DFT results

Within HSE06, Mg on B's site next to Mg on B's site in h-BN (P63/mmc) (at the measured lattice, charge -1, spin 1/2, about C1 symmetry, nucleus: N with 3 B at 1.41 to 1.48 Å, 2.42 Å from the atom with the most spin) (remark: this charge is never the stable one) is found to have an isotropic hyperfine parameter A_iso of ¹⁴N of 6.42 MHz, a dipolar hyperfine coupling T of ¹⁴N (A∥ = A_iso + 2T) of 1.63 MHz, a CQ(¹⁴N) of 0.55 MHz, an asymmetry parameter of the electric-field-gradient (EFG) tensor of 0.21, a local spin population from Voronoi analysis of 0.022 electrons and a local s-channel spin population (PAW-sphere projection) of 0.002 electrons. A pair made of Ti on the Al site and Zr on the Al site in wurtzite AlN (charge -1, spin 1/2, about Cs symmetry, nucleus: N with 2 Al at 1.80 Å, 1 Ti at 2.05 Å and 1 Zr at 2.09 Å, 2.09 Å from the atom with the most spin) was studied in HSE06 (remark: the ground state is unsure), where its isotropic hyperfine parameter A_iso of ¹⁴N equals -2.25 MHz, its dipolar hyperfine coupling T of ¹⁴N (A∥ = A_iso + 2T) equals 1.20 MHz, its CQ(¹⁴N) equals -0.99 MHz, its asymmetry parameter of the electric-field-gradient (EFG) tensor equals 0.01, its local spin population from Voronoi analysis equals 0.040 electrons and its local s-channel spin population (PAW-sphere projection) equals -0.001 electrons. A pair made of Mn on the Ga site and Zn on the Ga site in hexagonal GaN (charge -1, spin 2, about Cs symmetry, nucleus: N with 1 Mn at 1.89 Å, 2 Ga at 1.91 Å and 1 Zn at 2.09 Å, 1.89 Å from the atom with the most spin) was studied in PBEsol on HSE06 geometries, where its isotropic hyperfine parameter A_iso of ¹⁴N equals 0.31 MHz, its dipolar hyperfine coupling T of ¹⁴N (A∥ = A_iso + 2T) equals -1.39 MHz and its local spin population from Voronoi analysis equals 0.015 electrons.